First-principles data

According to DD-r2SCAN, Pd at a substitutional site in cubic C [Fd-3m] (minimum-energy configuration at every charge state) has a relaxation volume for q = -1, E_F at the VBM of 13.5 Å^3, a ΔV_rel (q = -1, E_F = E_C) of 12.6 Å^3, a change in formation energy per unit tensile biaxial strain in the (001) plane for charge state -1 with the Fermi level at the valence band maximum of -704 meV/% and a ∂E_form/∂ε for [110] uniaxial loading with free lateral relaxation, tensile strain positive, charge -1, Fermi energy at the VBM of -348 meV/%.
According to harmonic transition-state theory on optB88-vdW//rev-vdW-DF2, the reaction Rh(EtCp)(cod)* → Rh(cod)* + (EtCp)* on Rh(211) precovered with 11.2 H per nm² (1.78 nm² cell, cod: 1,5-cyclooctadiene) (remark: the same calculation in rev-vdW-DF2 missed its lab check on clean surfaces' barriers; an adsorbate's ring lies on the surface, and has nearly left its metal; may be too fast, as any rise to the separated fragments isn't counted) has a base-10 logarithm of the forward reaction rate constant in s⁻¹ at 200 °C of 10.4, a base-10 logarithm of the forward reaction rate constant in s⁻¹ at 300 °C of 10.9 and a base-10 logarithm of the forward reaction rate constant in s⁻¹ at 400 °C of 11.2.